| formula | symmetry | system | method | remark | surface energy σ [J m⁻²] |
|---|---|---|---|---|---|
| Ga2PSb | P3m1 | (11-20) surface, 10.2 Å film | r2SCAN | - | 0.4 |
| MnCoGa (1 0 0) | I4mm | 5.9 Å thin film | HSE06 | doubtful: it includes the strain energy of another functional's geometry | 1.8 |
| BaMgAu<sub>2</sub>Zn (1 0 0) | I-4m2 | 8.7 Å thin film | r2SCAN+SOC | doubtful: it includes the strain energy of another functional's geometry | 0.8 |
| ZrTi<sub>2</sub>SiO<sub>8</sub> (1 0 0) | Cmmm | 9.5 Å thin film | SevenNet-l3i5 (machine-learned potential) | - | 0.9 |
| Ag<sub>5</sub>F<sub>4</sub>Br (1 0 0) | I4/m | 11.7 Å thin film | WC | - | 0.4 |
| Al<sub>3</sub>BNP<sub>3</sub> (0 1 0) | Cm | 7.0 Å thin film | r2SCAN | - | 0.6 |
| Ru<sub>2</sub>Co<sub>2</sub>NiAl<sub>5</sub> (0 1 0) | Amm2 | 8.1 Å thin film | r2SCAN+rVV10 | doubtful: it includes the strain energy of another functional's geometry | 2.6 |
| HfCu<sub>2</sub>In (1 1 0) | Fm-3m | 4.5 Å thin film | PBEsol | - | 1.5 |